Calculated properties

## Cu<sub>3</sub>InS<sub>4</sub> (Pmn2<sub>1</sub>)
r²SCAN results
unscreened plasma energy of free electrons: 2.87 eV
least unscreened plasma energy over polarisations: 2.26 eV
lowest plasmon: 1.72 eV
width of clear window above plasmon: 0.64 eV
sunlight absorbed by an opaque piece: 58 %
daylight through a 10 nm film: 88 %

## Nb2NiGa3 (P63/mmc)
r²SCAN results
unscreened plasma energy of free electrons: 2.98 eV
least unscreened plasma energy over polarisations: 2.37 eV
lowest plasmon: 18.70 eV
sunlight absorbed by an opaque piece: 44 %
daylight through a 10 nm film: 20 %
width of hyperbolic range: 0.00 eV

## A-site-ordered perovskite Mn4Cu3SmO12
r2SCAN+U results
unscreened plasma energy of free electrons: 2.06 eV
sunlight absorbed by an opaque piece: 75 %
daylight through a 10 nm film: 69 %
mean interband ε2 from 800 to 2500 nm: 2.0

## Ba<sub>2</sub>Rh<sub>3</sub>Ge (R-3m)
r²SCAN results
unscreened plasma energy of free electrons: 3.83 eV
least unscreened plasma energy over polarisations: 3.70 eV
lowest plasmon: 11.75 eV
plasmonic quality −ε1/ε2 at 633 nm: 0.07
sunlight absorbed by an opaque piece: 46 %
daylight through a 10 nm film: 27 %

## Sr<sub>2</sub>NiGa<sub>7</sub> (P-4m2)
r²SCAN results
unscreened plasma energy of free electrons: 4.83 eV
least unscreened plasma energy over polarisations: 3.30 eV
lowest plasmon: 13.19 eV
plasmonic quality −ε1/ε2 at 633 nm: 0.06
sunlight absorbed by an opaque piece: 40 %
daylight through a 10 nm film: 19 %

## Y<sub>2</sub>AgAu<sub>3</sub> (P4mm)
r²SCAN results
unscreened plasma energy of free electrons: 4.51 eV
least unscreened plasma energy over polarisations: 4.32 eV
lowest plasmon: 10.86 eV
plasmonic quality −ε1/ε2 at 633 nm: 0.15
sunlight absorbed by an opaque piece: 47 %
daylight through a 10 nm film: 30 %

## SrSn3 (R-3m)
r²SCAN results
unscreened plasma energy of free electrons: 3.37 eV
least unscreened plasma energy over polarisations: 3.24 eV
lowest plasmon: 12.55 eV
plasmonic quality −ε1/ε2 at 633 nm: 0.55
sunlight absorbed by an opaque piece: 30 %
daylight through a 10 nm film: 18 %

## HfZr<sub>3</sub>Sb<sub>4</sub> (P3m1)
r²SCAN results
unscreened plasma energy of free electrons: 2.52 eV
least unscreened plasma energy over polarisations: 2.05 eV
lowest plasmon: 16.80 eV
sunlight absorbed by an opaque piece: 48 %
daylight through a 10 nm film: 34 %
width of hyperbolic range: 0.00 eV